DFT results

With PBEsol on r2SCAN+rVV10 geometries, we obtain for a wurtzite GaN (0001) film sandwiched between short-circuited SrO-terminated SrNbO3(001) electrodes (cubic-phase perovskite SrNbO3 strained onto a film of 8 cation planes, atomically abrupt contacts, single-domain state) (remark: the same calculation in HSE06 missed its lab check; an electrode reconstructed; carriers spilled into the film in r2SCAN+rVV10, so barriers and fields reflect a pinned band edge, not the interface; in GaN, electron barriers came out too high and hole barriers too low) a Schottky barrier for electrons ΦBn (P away from the contact) of 1.88 eV, an electron Schottky barrier height with polarization pointing toward the interface of -0.63 eV, a hole Schottky barrier height with polarization pointing away from the interface of 0.01 eV and a p-type SBH (polarization into the interface) of 2.53 eV.